First-principles data

Q: What does PBEsol+DMFT give for TiScNa2O4 (P2/m, monoclinic) ((001) biaxial strain, ε = +2.4%)?
A: The maximum dynamically screened moment of a d shell in the paramagnetic state is 0.941 Bohr magnetons and the max. d-shell μ_inst is 1.326 Bohr magnetons.

Q: What does PBEsol+DMFT give for CoRh2Se4 (C2/m)?
A: The maximum dynamically screened moment of a d shell in the paramagnetic state is 1.477 Bohr magnetons and the max. d-shell μ_inst is 1.831 Bohr magnetons.

Q: What does PBEsol+DMFT give for Ni6RhMn (Fmmm, orthorhombic)?
A: The maximum dynamically screened moment of a d shell in the paramagnetic state is 3.469 Bohr magnetons and the max. d-shell μ_inst is 3.648 Bohr magnetons.

Q: What does PBEsol+DMFT give for MnCd3S3Se (Amm2, orthorhombic) (+2% biaxial strain parallel to (001), zero out-of-plane strain)?
A: The maximum dynamically screened moment of a d shell in the paramagnetic state is 4.811 Bohr magnetons and the max. d-shell μ_inst is 4.830 Bohr magnetons.